Simulation summary

* C16H10HgN4O2 (P-1): r2SCANh calculated band gap 2.69 eV